DFT results

With HSE06 hybrid DFT, we obtain for a nearest-neighbor Ge_Al–Si_Al pair in wurtzite AlN (No. 186) (charge state +1, total spin 1/2, point group approx. Cs) (remark: this charge is never the stable one) a N↑ − N↓ summed over all Al atoms of 0.10 electrons, a N↑ − N↓ summed over all Ge atoms of 0.32 electrons, a N↑ − N↓ summed over all N atoms of 0.56 electrons and a N↑ − N↓ summed over all Si atoms of 0.02 electrons.